Calculations on Cs substituting for Rb in RbTbS2 (space group R-3m) (1 in 7) with DFT (PBEsol) yield a total magnetization of the cell of 42 μ_B and a max. atomic spin moment m_s of 5.864 μ_B. With DFT (r2SCAN), we obtain for a neutral arsenic vacancy defect (Vac_As) in KAs4O6Br (space group P6/mmm) (36-atom cell) (remark: doubtful) a total magnetization of the cell of 1 μ_B. Calculations on chlorine replacing oxygen (Cl_O) (4-fold site) in RbScSe2O6 (space group P63mc) (1 in 24) with r²SCAN+rVV10 yield a total magnetization of the cell of 1 μ_B and a max. atomic spin moment m_s of 0.173 μ_B. Calculations on neutral fluorine at an interstitial site (F_i) in Ba3ZrTi2O9 (barium zirconium titanium oxide) (space group P-3m1) (30-atom cell) with PBEsol+U yield a total magnetization of the cell of 1 μ_B and a max. atomic spin moment m_s of 0.223 μ_B. With optPBE-vdW, we obtain for zinc replacing aluminum (Zn_Al) (site 2 of 2) in HgAl2S4 (mercury aluminum sulfide) (space group I-4) (1 in 16) a total magnetization of the cell of 0.999 μ_B and a max. atomic spin moment m_s of 0.084 μ_B. Calculations on a neutral astatine vacancy defect (Vac_At) (site 2 of 3) in K4NaAt5 (space group R-3m) (30-atom cell) with hybrid DFT (HSE06) (remark: doubtful) yield a total magnetization of the cell of 0.500 μ_B and a max. atomic spin moment m_s of 0.011 μ_B. Calculations on a neutral chlorine antisite on the palladium site (Cl_Pd) in PdSe6Cl2 (space group P21/c) (36-atom cell) with rev-vdW-DF2 (remark: doubtful: the moment doesn't fit the electron count, so bands are partly filled on this k-mesh) yield a total magnetization of the cell of 0.819 μ_B and a max. atomic spin moment m_s of 0.114 μ_B. Calculations on sodium replacing aluminum (Na_Al) in sodalite-type Ca4Al6O13 (1 in 12) with DFT (PBEsol) yield a total magnetization of the cell of 2 μ_B and a max. atomic spin moment m_s of 0.299 μ_B. With DFT (PBEsol), we obtain for strontium replacing scandium (Sr_Sc) in ScCu2InO4 (scandium copper indium oxide) (space group C2/m) (1 in 4) a total magnetization of the cell of 1 μ_B and a max. atomic spin moment m_s of 0.130 μ_B. With PBEsol+U, we obtain for zirconium replacing bismuth (Zr_Bi) in tetragonal zircon BiVO4 (1 in 6) a total magnetization of the cell of 1.001 μ_B and a max. atomic spin moment m_s of 0.439 μ_B. With BEEF-vdW, we obtain for a neutral cobalt vacancy defect (Vac_Co) in Co-Ni-Ag-Al compound CoNi2AgAl4 (space group P4/mmm) (32-atom cell) (remark: doubtful) a total magnetization of the cell of 0.002 μ_B. With DFT (r2SCAN), we obtain for tellurium replacing astatine (Te_At) (site 1 of 4) in CdAt3 (space group C2) (1 in 24) a total magnetization of the cell of 1 μ_B and a max. atomic spin moment m_s of 0.498 μ_B. Calculations on iridium replacing magnesium (Ir_Mg) in wurtzite MgSe (space group P63mc) (6.25% Ir) with DFT (r2SCAN) yield a total magnetization of the cell of 3 μ_B and a max. atomic spin moment m_s of 1.730 μ_B. Calculations on titanium replacing vanadium (Ti_V) in V2CdCl6 (vanadium cadmium chloride) (space group C2/m) (1 in 6) with rVV10 (remark: not the ground state) yield a total magnetization of the cell of 17 μ_B and a max. atomic spin moment m_s of 2.567 μ_B. With r²SCAN+D3(BJ), we obtain for phosphorus replacing oxygen (P_O) (next to 1 Ti) in K2Ti2O5 (potassium titanium oxide) (space group C2/m) (1 in 20) a total magnetization of the cell of 1 μ_B and a max. atomic spin moment m_s of 0.452 μ_B. With HISS, we obtain for bromine replacing selenium (Br_Se) in a sheet of Mo2S2SeTe (1 in 6) a total magnetization of the cell of 1 μ_B and a max. atomic spin moment m_s of 0.758 μ_B. Calculations on a neutral scandium vacancy defect (Vac_Sc) (13-fold site) in Sc-Ni-In compound Sc4NiIn3 (space group P4/mmm) (32-atom cell) with DFT (r2SCAN) (remark: doubtful) yield a total magnetization of the cell of 3.426 μ_B. Calculations on silicon replacing bismuth (Si_Bi) in YBiO3 (yttrium bismuth oxide) (space group R3c) (1 in 6) with DFT (r2SCAN) yield a total magnetization of the cell of 1 μ_B and a max. atomic spin moment m_s of 0.297 μ_B. Calculations on N substituting for S (site 3 of 5) in Rb4In2S5 (space group P-1) (10% N) with DFT (PBEsol) yield a total magnetization of the cell of 1 μ_B and a max. atomic spin moment m_s of 0.704 μ_B. With optB88-vdW, we obtain for selenium replacing aluminum (Se_Al) in gahnite (ZnAl2O4) (1 in 16) a total magnetization of the cell of 1 μ_B and a max. atomic spin moment m_s of 0.477 μ_B. Calculations on a neutral aluminum vacancy defect (Vac_Al) (site 2 of 4) in ScAl2N3 (scandium aluminum nitride) (space group P3m1) (48-atom cell) with optB86b-vdW (remark: doubtful: the moment doesn't fit the electron count, so bands are partly filled on this k-mesh) yield a total magnetization of the cell of 1.849 μ_B and a max. atomic spin moment m_s of 0.438 μ_B. With DFT (r2SCAN), we obtain for Ir substituting for Zn in ilmenite-type ZnTiO3 (space group R-3) (1 in 14) a total magnetization of the cell of 1 μ_B and a max. atomic spin moment m_s of 0.114 μ_B. With hybrid DFT (HSE06), we obtain for a neutral fluorine vacancy defect (Vac_F) in PdF2-type CoF2 (24-atom cell) (remark: not the ground state) a total magnetization of the cell of 23 μ_B and a max. atomic spin moment m_s of 2.745 μ_B. Calculations on aluminum replacing cobalt (Al_Co) in FeCo2InN (iron cobalt indium nitride) (space group P2/m) (1 in 12) with HSE12 (remark: doubtful: the cells may be in different spin or electronic states, so their differences needn't come from the stated change) yield a total magnetization of the cell of 30.76 μ_B and a max. atomic spin moment m_s of 2.892 μ_B.